| compound | symmetry | system | theory | remark | result |
|---|---|---|---|---|---|
| BiInO3 | Pnma | - | PBEsol | - | calculated electronic band gap 2.4 eV |
| Ti₂V₂C₃(001) surface | No. 12 | slab thickness = 4.9 Å | r2SCAN | doubtful: a missing or small moment may come from starting with too little spin, or none | DOS within ~0.2 eV of EF 0.818 states/eV per atom |
| Sr₆S₅Se(010) surface | No. 12 | slab thickness = 19.1 Å | v2-sregTM | - | calculated Eg^dir 2.172 eV |
| ScSbSe₂Te | - | neutral vacancy on the Te sublattice (next to 3 Sb) in a sheet, 30-atom supercell | LDA | doubtful | valence band maximum below the vacuum level 5.1 eV |
| BaAl₂Sn₂(100) surface | No. 129 | slab thickness = 7.6 Å | TASK | - | E_vac − EF 3.4 eV |
| BaPdGe₂ | No. 166 | neutral vacancy on the Ge sublattice, 52-atom supercell | PBEsol | - | DOS within ~0.4 eV of EF 0.383 states/eV per atom |
| CaMgGe | No. 129 | - | BEEF-vdW | doubtful: it includes the strain energy of another functional's geometry | formation enthalpy -0.5 eV per atom |
| ZrTiPd | No. 123 | - | r2SCAN | - | formation enthalpy -0.5 eV per atom |
| BeZn₆S₄Te₃ | No. 8 | neutral vacancy on the Te sublattice (next to 2 Be and 2 Zn), 28-atom cell, μi = μi(pure element) | PBEsol | - | E_f 3.2 eV |
| Pb₂CdSn₂S₅(112̄0) surface | No. 166 | slab thickness = 6.1 Å | r2SCAN | - | valence band maximum below the vacuum level 4.5 eV |
| ordered In₀.₈₇₅Ga₀.₁₂₅Se | - | neutral vacancy on the Se sublattice (site 1 of 4) in a sheet, 32-atom cell, μi = μi(pure element) | PBEsol | - | E_f 2.5 eV |
| Ti2TaNi | P4/mmm | (110) surface, 6.3 Å film | r2SCAN | - | DOS within ~0.2 eV of EF 1.224 states/eV per atom |
| Ta2MoS5Se | - | neutral Se vacancy in a sheet, 36-atom cell | rev-vdW-DF2 | doubtful | E_vac − EF 5.7 eV |
| CoNi₂Zn | No. 139 | - | PBEsol | - | formation enthalpy -0.1 eV per atom |
| Pd₃Au₂In₂Sn(112̄0) surface | No. 160 | slab thickness = 11.1 Å | PET-OMAD-S (machine-learned potential) | doubtful: the cells may differ in a second way, such as a distortion that only some of them made, so their differences needn't come from the stated change | specific surface energy 0.8 J/m² |
| AlAsSiS | - | In-for-Al substitution in a sheet, 1 out of 12 | r2SCAN | doubtful | electron affinity χ 3.8 eV |